First-principles data

- hexagonal ZnNi3Y2 (#194): DFT (r2SCAN) plasma frequency 3.54 eV, square root of the mean-square Fermi velocity 3.77 ×10⁵ m/s, λ × ρ0 15.7 ×10⁻¹⁶ Ω m², minimum plasma frequency 2.89 eV, ωp,max 4.56 eV, product of bulk resistivity and mean free path (ρ0λ) along the optimal axis 10.2 ×10⁻¹⁶ Ω m²
- Mg3Pd2Ga7 (C2/c): DFT (r2SCAN) plasma frequency 3.70 eV, square root of the mean-square Fermi velocity 5.94 ×10⁵ m/s, λ × ρ0 23.3 ×10⁻¹⁶ Ω m², minimum plasma frequency 2.93 eV, ωp,max 4.06 eV, product of bulk resistivity and mean free path (ρ0λ) along the optimal axis 20.1 ×10⁻¹⁶ Ω m²
- MgAg2Ga3 (Cmmm): DFT (r2SCAN) plasma frequency 7.99 eV, square root of the mean-square Fermi velocity 11.5 ×10⁵ m/s, λ × ρ0 9.23 ×10⁻¹⁶ Ω m², minimum plasma frequency 7.69 eV, ωp,max 8.57 eV, product of bulk resistivity and mean free path (ρ0λ) along the optimal axis 8.33 ×10⁻¹⁶ Ω m²
- monoclinic PdRh4La7 (#8): DFT (r2SCAN) plasma frequency 2.71 eV, square root of the mean-square Fermi velocity 3.38 ×10⁵ m/s, λ × ρ0 24.5 ×10⁻¹⁶ Ω m², minimum plasma frequency 2.52 eV, ωp,max 2.99 eV, product of bulk resistivity and mean free path (ρ0λ) along the optimal axis 20.1 ×10⁻¹⁶ Ω m²
- cubic GaMnV6 (#200): DFT (r2SCAN) plasma frequency 2.74 eV, square root of the mean-square Fermi velocity 2.71 ×10⁵ m/s, λ × ρ0 19.1 ×10⁻¹⁶ Ω m², degree of transport spin polarisation -35 %
- V2IrB2 (Pnnm): DFT (r2SCAN) plasma frequency 3.42 eV, square root of the mean-square Fermi velocity 3.07 ×10⁵ m/s, λ × ρ0 13.8 ×10⁻¹⁶ Ω m², minimum plasma frequency 2.74 eV, ωp,max 3.98 eV, product of bulk resistivity and mean free path (ρ0λ) along the optimal axis 9.83 ×10⁻¹⁶ Ω m²
- NbPd6Zn (P4/mmm): DFT (r2SCAN) plasma frequency 3.28 eV, square root of the mean-square Fermi velocity 4.00 ×10⁵ m/s, λ × ρ0 21.1 ×10⁻¹⁶ Ω m², minimum plasma frequency 2.38 eV, ωp,max 3.64 eV, product of bulk resistivity and mean free path (ρ0λ) along the optimal axis 18.4 ×10⁻¹⁶ Ω m²
- orthorhombic Zn5AgCa (#62): DFT (r2SCAN) plasma frequency 3.15 eV, square root of the mean-square Fermi velocity 5.46 ×10⁵ m/s, λ × ρ0 29.8 ×10⁻¹⁶ Ω m², minimum plasma frequency 2.97 eV, ωp,max 3.38 eV, product of bulk resistivity and mean free path (ρ0λ) along the optimal axis 26.8 ×10⁻¹⁶ Ω m²